First-principles data

- BaBeO2 (Cmce): DFT (r2SCAN) computed band gap 4.58 eV
- LuCuFeO4 (Cm): r²SCAN+U density 7.08 g/cm³, energy above competing phases 90 meV/atom
- Eu2(OH)F3 (Pmn2_1): DFT (r2SCAN) (remark: the magnetic order is undecided) largest atomic moment 6.76 μB, magnetisation 1.79 T, lead of parallel spins over the best other order 0.0 meV per magnetic atom
- LiAg8Ti4Cl24 (C2/m): r²SCAN+U+rVV10 (remark: the magnetic order is undecided) largest atomic moment 0.83 μB, magnetisation 0.01 T, lead of parallel spins over the best other order 0.0 meV per magnetic atom
- BaIrGe3 (I4mm): DFT (r2SCAN) density 8.53 g/cm³, energy above competing phases -20 meV/atom, cohesive energy 4.72 eV/atom, states at Fermi level 0.34 per eV per atom
- Zr5SnBi2 (C2/m): DFT-PBE volume 23.6 Å³ per atom
- LiAlSi (F-43m): DFT (r2SCAN) density 1.99 g/cm³, energy above competing phases -104 meV/atom
- VO2F (Cc): r²SCAN+U energy of formation -2.47 eV per atom
- Fe5V3O12 (R3): r²SCAN+U largest atomic moment 3.93 μB, magnetisation 0.06 T, lead of parallel spins over the best other order -179 meV per magnetic atom
- Sc3Ni4Si4 (Immm): DFT-PBEsol volume 13.9 Å³ per atom
- SiOS (Pm): hybrid DFT (HSE06) computed least direct gap 4.57 eV
- MgFeF6 (P-1): r²SCAN+U density 3.36 g/cm³, energy above competing phases 23 meV/atom
- Ca2Hf7O16 (R-3): DFT (r2SCAN) density 8.64 g/cm³, energy above competing phases 3 meV/atom, cohesive energy 7.51 eV/atom [measured: density 8.346 g/cm³ (powder)]
- Zr2Cu2Pb (P4/mbm): DFT (r2SCAN) net moment 0.00 μB per atom
- Tl2HgGeTe4 (I-42m): r²SCAN with spin-orbit coupling valley splitting of the valence edge in r2SCAN 0.000 meV
- In4SnTeBr4 (Immm): HSEsol computed band gap 0.86 eV
- CsBaBi (P4/nmm): DFT-PBE energy of formation -0.71 eV per atom
- Mg4Rh7As6 (Im-3m): DFT (r2SCAN) energy of formation -0.70 eV per atom
- Ta2ReIr5B (P4/nmm): DFT (r2SCAN) shear modulus 175 GPa, Young's modulus 447 GPa
- Li2CaTiO4 (I-42m): DFT (r2SCAN) net moment 0.00 μB per atom
- BiIrS3 (R-3): r²SCAN+rVV10 energy of formation -0.39 eV per atom
- AlCl2F (Immm): r²SCAN+rVV10 energy of formation -2.52 eV per atom
- PdPtB (Fdd2): DFT (r2SCAN) volume 12.7 Å³ per atom
- GdTaC2 (R-3m): DFT (r2SCAN) density 11.24 g/cm³, energy above competing phases -10 meV/atom, cohesive energy 7.34 eV/atom, states at Fermi level 0.17 per eV per atom